1. the aqueous cleavage of the Ge-Si bond of GeH(SiH3)F-SiH3 (a cluster model of SiGe) by OH⁻, 3 further explicit waters, etchant at 1 mol/L, associative path: ωB97M-V/SMD//B3LYP-D4 (remark: this method missed its lab check; ωB97M-V's barriers for Ge and SiGe are far above those from measured etch rates) Gibbs energy barrier at 25 °C (largest rise from the reactants or any minimum reached first) 110.9 kJ/mol, log10 of the Eyring rate per bond in s⁻¹ (25 °C, 1 mol/L of etchant) -6.6, log10 of the second-order Eyring rate constant per bond in L mol⁻¹ s⁻¹ (25 °C, dilute limit) -4.7